DFT-r2SCAN run on a-InGaZnO4 (cooling rate 270 K/ps), O atom (bonded to 4 Zn; 3.24 Å from the defect) at an O vacancy (charge +2; the missing O was bonded to 1 In, 1 Ga and 1 Zn; nearest metals Zn at 1.7 Å, In at 2.1 Å, Ga at 2.9 Å, Zn at 3.2 Å and Zn at 3.5 Å) (remark: not checked against measurements; a learned potential made the glass; includes a lasting rearrangement of the glass; without the cell's charged background, about 0.2 eV higher per unit of positive charge; with the core hole its sign may differ) finished: initial-state O 1s core-level binding energy shift relative to the O average in the defect-free film = 0.06 eV, O 1s BE shift (initial state only, same atom, defective minus pristine) = 0.34 eV